indium gallium zinc oxide (ZnInGaO<sub>4</sub>) (R3m), Hf incorporated on the Zn sublattice, modeled as ordered, q = +2 defects at 1E20/cm³, no phonon scattering by electrons or holes by HSE06 (partly with r2SCAN force constants) + T-matrix and Boltzmann transport (remark: the same calculation in r2SCAN missed its lab check on dopants that give free carriers; the real, disordered material conducts heat much less well) → average phonon-defect scattering rate at 1.5 THz due to the mass difference only 2.9 ns⁻¹
Q³ α-cristobalite SiO<sub>2</sub>(101) surface (4.9 SiOH nm⁻²), band of the Si-O stretch of OH bonded to Hf and Si (one mode per cell) at the reacting site after the step O-HfBr3* + NH3 → O-HfBr2(NH2)* + HBr (earlier: HfBr4 binds at O-H and loses Br as HBr), 1.6 nm² per periodic cell by rev-vdW-DF2 (remark: not checked against measurements; the product may have lower forms) → surface-normal component of the infrared intensity per cell 56 km/mol
TS of the silylation RuOF<sub>4</sub>(g) + SiHCl<sub>3</sub>(g) → RuO(SiCl<sub>3</sub>)F<sub>3</sub>(g) + HF(g), singlet reaction channel by ωB97X-D3(BJ) → breaking Ru–F bond length 2.01 Å, Mayer bond order for the Ru-F bond being cleaved 0.54, breaking H–Si bond length 1.72 Å, Mayer bond order for the H-Si bond being cleaved 0.35, length of the forming Ru–Si bond 2.77 Å, Mayer bond order of the developing ruthenium–silicon bond 0.45
gaseous SiH3(NsBu2), name: (di-sec-butylamino)silane (DSBAS) by binary-encounter-Bethe (BEB) theory on G0W0 levels//ωB97X-D3(BJ) (remark: this method missed its lab check) → σ<sub>max</sub> (total electron-impact ionization) 30.2 Å²
TiTaN<sub>2</sub> (I4<sub>1</sub>/amd), Zn diffusion via vacancies, ordered alloy, substitutional on the N site, paired with a N vacancy by r²SCAN (remark: this method missed its lab check; diffusion in real samples may be far faster) → equilibrium-vacancy diffusion activation energy with the chemical potential set by N<sub>2</sub> 4.18 eV
amorphous In-Ga mixed oxide with a molar In-to-Ga ratio of 1:5, O atom (neighbours Ga at 1.86 Å (which has 4 O), Ga at 1.93 Å (5 O), In at 2.06 Å (5 O); 3.76 Å from the defect) at an O vacancy (charge 0; the missing O was bonded to 3 Ga; nearest metals Ga at 1.5 Å, Ga at 1.6 Å, Ga at 2.3 Å, In at 3.5 Å and Ga at 3.7 Å), broadened by 1 eV, energy scale aligned to the experimental peak of ZnO by LAK with a full core hole on r2SCAN geometries (remark: such values missed their lab check; a learned potential made the glass) → photon energy at which the O K-edge absorption cross section first reaches 0.25 Mb 532.22 eV, normalized first moment of the O K-edge XAS spectrum over 528–548 eV 538.58 eV, energy of the 1st of 2 peaks in the oxygen K-edge X-ray absorption spectrum 535.1 eV, absorption peak position E<sub>peak</sub> at the O K edge (peak 2 of 2) 541.0 eV
amorphous In-Ga-Zn oxide (In:Ga:Zn = 1:1:2), O atom (bonded to 2 Ga and 1 Zn; 3.01 Å from the defect) at an O vacancy holding one H (charge +1; as H on metal; the missing O was bonded to 1 In and 2 Zn; nearest metals Zn at 1.9 Å, Zn at 1.9 Å, In at 2.8 Å, Ga at 3.2 Å and Ga at 3.4 Å) by LAK on r2SCAN geometries (remark: such values missed their lab check; a learned potential made the glass) → nuclear quadrupole coupling constant C_Q of ¹⁷O 5.06 MHz
OH-terminated m-ZrO<sub>2</sub>(-111) (4.5 bridging OH nm⁻²), C atom (in C4H10O3P; bonded to 2 H and 2 C; one of 2 alike) of reacted BuPO3H2 (split into C4H10O3P (on Zr) and H (on O)), coverage = 0.75/nm2 by HSE06 ΔSCF on r2SCAN+rVV10 geometries (remark: not checked against measurements; other products may be lower) → core-level C 1s binding-energy shift (relative to C bonded to 2 H and 2 C in gaseous BuPO3H2, a mean over 2 such atoms) -0.81 eV
wurtzite Al<sub>0.67</sub>Sc<sub>0.33</sub>N in which Si replaces 4.17% of the cations and C replaces 4.17% of the anions, zero stress, single Al<sub>30</sub>Sc<sub>16</sub>Si<sub>2</sub>C<sub>2</sub>N<sub>46</sub> SQS, homogeneous polarization switching via the nonpolar h-BN-like phase by r2SCAN+rVV10 (remark: this method missed its lab check; real films switch at far lower fields) → intrinsic E<sub>c</sub> from the steepest slope of the path (forward) 14.7 MV/cm, backward-switching intrinsic E<sub>c</sub>, from the steepest gradient of the energy–polarization path 13.3 MV/cm
zinc(II) selenide (ZnSe) (F-43m), [110] tensile deformation with full transverse and shear relaxation by r²SCAN → ε<sub>trans</sub> along [001] at ε<sub>axial</sub> = +1% -0.6 %, ε<sub>trans</sub> along [001] at ε<sub>axial</sub> = +2.5% -1.5 %, ε<sub>trans</sub> along [001] at ε<sub>axial</sub> = +5% -3.1 %, ε<sub>trans</sub> along [001] at ε<sub>axial</sub> = +7.5% -4.7 %, ε<sub>trans</sub> along [001] at ε<sub>axial</sub> = +10% -6.4 %, ε<sub>trans</sub> along [001] at ε<sub>axial</sub> = +12.5% -8.2 %
H transfer from H<sub>2</sub>O<sub>2</sub>* to hfac* to form Hhfac* and OOH* on the Cu(111) surface, Hhfac: hexafluoroacetylacetone (enol), hfac: hexafluoroacetylacetonate by r2SCAN+rVV10//rev-vdW-DF2 (remark: not checked against measurements) → reaction energy for separately adsorbed reactants and products 0.17 eV
polar orthorhombic (Pca21) HfO<sub>2</sub> with La on 6.25% of the cation sites and compensating vacancies on 1.56% of the O sites, biaxially strained (0%) (111) film, single Hf<sub>30</sub>La<sub>2</sub>O<sub>63</sub> SQS, coherent polarization reversal by exchange of the polar and nonpolar spacer layers by r2SCAN+rVV10 (remark: not checked against measurements) → E<sub>reversed</sub> − E<sub>initial</sub> (dopants fixed in place) 30.6 meV per formula unit, spontaneous polarisation along c, taken as half the switched charge 47.2 μC/cm², OOP spontaneous polarization 27.5 μC/cm²
Si on S's site in free-standing monolayer GaS by dielectric-dependent range-separated hybrid r2SCAN (remark: such values missed their lab check) → (-2/-1) charge transition level above the VBM 3.87 eV, (-2/-1) charge transition level below the CBM 0.43 eV, vacuum-referenced (-1/-2) charge transition level -3.47 eV
gas-phase reaction MoO<sub>2</sub>Cl<sub>2</sub> + CH<sub>3</sub>SH → MoO<sub>2</sub>(CH<sub>3</sub>S)Cl + HCl by PW6B95-D3(BJ)//ωB97X-D3(BJ) (remark: the same calculation in ωB97M-V missed its lab check on transition metals' reaction enthalpies) → ΔH<sub>rxn</sub> at 298 K 17.0 kJ mol⁻¹
monoclinic HfO<sub>2</sub>(001) surface after amination, with 3.8 bridging NH<sub>2</sub> per nm² and 3.8 bridging OH per nm², band of the bend of OH bonded to two Hf (the highest in wavenumber of 3 such; one mode per cell) at the reacting site after the step N-H* + HfCl4 → N-HfCl3* + HCl, 1.1 nm² per periodic cell by r2SCAN+rVV10 (remark: not checked against measurements; the product may have lower forms) → surface-normal component of the infrared intensity per cell 0.2 km/mol
zirconium orthosilicate (ZrSiO<sub>4</sub>) (I4<sub>1</sub>/amd), N incorporated on the O sublattice, spin-polarized, total moment 1 μB at charge state +4 and 2 μB at charge state +3 by DD-r2SCAN (remark: it has rearranged away from the named sites; the same atoms are lower as another defect; one charge is never the lowest (negative U)) → (+3/+4) charge transition level above the VBM 3.50 eV, (+3/+4) charge transition level below the CBM 4.18 eV